Simulation summary

BBe$_2$F$_2$NaO$_3$ (R-3c, no. 167) | r²SCAN+rVV10 | heat of formation -3.00 eV per atom
HLuO$_2$ (P2$_1$/m, no. 11) | HSE06 | calculated direct gap E$_g$^dir 5.64 eV